Calculated properties

[RPBE] diffusion of the interstitial O along the (103)[010] symmetric tilt grain boundary in C11b WSi2 (remark: not checked against measurements): migration energy barrier in the [010] direction = 0.54 eV, migration energy barrier in the [-301] direction = 1.80 eV, excess migration barrier over bulk for the easiest direction = -0.33 eV, migration barrier in the easiest direction minus the bulk's, plus the segregation energy = -1.63 eV
[r²SCAN] cubic Mo₃Si [Pm-3n], vanadium hopping between interstitial positions (remark: not checked against measurements): Em (3D) = 0.67 eV, highest saddle-point energy along the V diffusion path relative to bulk V = 6.99 eV
[r²SCAN] trigonal Ni₂Al₃ [P-3m1], Na diffusion via vacancies, on Al's site, paired with a vacancy of Al (remark: not checked against measurements; an upper bound; activation energies built on it missed their lab check): Em in the (001) plane = 2.20 eV, upper bound on the 3D migration barrier = 2.50 eV, peak energy of the highest impurity–vacancy exchange step, measured from the most strongly bound impurity–vacancy pair = 1.78 eV
[r²SCAN] diffusion of the pair of substitutional Zr and a vacancy on Al sites along the Σ3 (111)[1-10] symmetric tilt grain boundary in CsCl-type IrAl (remark: not checked against measurements): migration energy barrier in the [1-10] direction = 2.04 eV, migration energy barrier in the [11-2] direction = 2.04 eV, excess migration barrier over bulk for the easiest direction = -1.30 eV, migration barrier in the easiest direction minus the bulk's, plus the segregation energy = -1.91 eV